compound & symmetry & case & functional & remark & result \\
\hline
interface of ZnxCd1−xSe (x = 0.375) with ZnxMg1−xSe (x = 0.5) on a (001) InP substrate & - & - & HSE06 + SOC & - & conduction-band offset (Zn0.5Mg0.5Se minus Zn0.375Cd0.625Se) 0.766 eV; valence-band offset (Zn0.375Cd0.625Se minus Zn0.5Mg0.5Se) 0.379 eV; calculated bandgap of Zn0.375Cd0.625Se 1.62 eV; calculated bandgap of Zn0.5Mg0.5Se 2.76 eV \\
orthorhombic GdAlO3(110) covered by rhombohedral Al2O3(01-12) & - & - & r2SCAN+rVV10 & - & work of separation 2.31 J/m²; minimum atom–atom distance between film and substrate 1.78 Å; dipole-induced potential shift at the interface 0.762 eV \\
Mg2 Ni1 O4 & P4_122 & partner: Pd(001) & r2SCAN+rVV10 & - & W_ad on Pd(001) (r²SCAN+rVV10) 1.83 J/m²; r2SCAN+rVV10 wetting ratio with Pd(001) 0.44; interface energy with Pd(001) (r2SCAN+rVV10) 1.68 J/m² \\
P42/mnm TaO2(110) on F-43m ZnS(110) & - & - & r2SCAN+rVV10 & - & minimum atom–atom distance between film and substrate 1.95 Å; dipole-induced potential shift at the interface -0.488 eV \\
P-3m1 Co2AlSi2(01-11) on Fm-3m NaBr(100) & - & - & r2SCAN+rVV10 & - & minimum atom–atom distance between film and substrate 3.14 Å; dipole-induced potential shift at the interface 0.720 eV \\
tetragonal AgAlS2(101) covered by cubic KMgF3(110) & - & - & r2SCAN+rVV10 & - & work of separation 1.14 J/m²; minimum atom–atom distance between film and substrate 1.79 Å; dipole-induced potential shift at the interface -1.56 eV \\
cubic KF(100) grown on tetragonal AgInSe2(101) & - & - & r2SCAN+rVV10 with HSE06 band edges & - & valence-band offset (KF minus AgInSe2) -2.96 eV; conduction-band offset (KF minus AgInSe2) 4.56 eV \\
C1 Mo1 Ta1 & Pnma & - & r2SCAN & - & E_form -0.44 eV per atom \\
cubic LiBr(100) grown on rhombohedral NaYS2(10-14) & - & - & r2SCAN+rVV10 with HSE06 band edges & - & valence-band offset (LiBr minus NaYS2) -0.981 eV; conduction-band offset (LiBr minus NaYS2) 1.97 eV \\
SiO2(100) [P4_12_12] covered by rhombohedral AlF3(11-20), lattice match 3 & - & - & r2SCAN+rVV10 & - & minimum atom–atom distance between film and substrate 1.60 Å \\
Fm-3m VN(100) on Fm-3m Ag(100) & - & - & r2SCAN+rVV10 & - & work of separation 1.50 J/m²; minimum atom–atom distance between film and substrate 2.38 Å; contact potential difference (CPD) -0.527 eV \\
2D heterostructure HfSSe/PtSeTe & - & - & HSE06 with r2SCAN's spin-orbit shift & unreliable, as it has next to no gap & calculated bandgap of PtSeTe 1.13 eV; calculated bandgap of HfSSe 1.41 eV \\